## Ru12LaB6 (R-3m, rhombohedral)
SevenNet-0 (machine-learned potential) results
bulk modulus K: 201 GPa

## Ni2PtSc4Ge (R-3m, rhombohedral)
MACE-MPA-0 (machine-learned potential) results
bulk modulus K: 102 GPa

## Au4Pd (Immm, orthorhombic)
DFT-r2SCAN results
bulk modulus K: 158 GPa

## ScTi2As (Cmcm), on the lattice of ScZr2As
MACE-MPA-0 (machine-learned potential) results
bulk modulus K: 38 GPa

## Ga6AsBi5 (R3)
PET-OMAD-S (machine-learned potential) results
bulk modulus K: 42 GPa

## B2PAs (I-42d)
DFT-PBEsol results
bulk modulus K: 155 GPa

## VAg3S3Te (R3m, rhombohedral)
DFT-r2SCAN results
bulk modulus K: 23 GPa

## Cu3Au4 (Immm, orthorhombic)
EAM (force field) results
remark: doubtful: it relaxed to a cell whose proportions differ from the given one's by over 8%
bulk modulus K: 139 GPa

## IrRuSc4 (I422, tetragonal), under an applied pressure of 4 GPa
DFT-HSE06 results
bulk modulus K: 122 GPa

## CaHgGe (Pnma)
PET-MAD-S 1.6 (machine-learned potential) results
bulk modulus K: 53 GPa

## ZnBeSi2As4 (P1, triclinic)
MACE-MPA-0 (machine-learned potential) results
bulk modulus K: 75 GPa

## AgNi3Fe (Cmcm, orthorhombic)
DFT-PBEsol results
bulk modulus K: 193 GPa